When hexagonal vanadium sulfide (VS₂) (space group P6₃/mmc) is calculated with PBE+D3(BJ), the density of states within about 0.4 eV of the Fermi energy is 0.501 states/eV per atom, the spin polarization near EF is -14.81 % and the maximum local spin moment is 0.703 μB.

We ran GGA-PBEsol on Ti4AlC2Sb (space group P-6m2) and found that its density of states within about 0.4 eV of the Fermi energy is 0.503 states/eV per atom.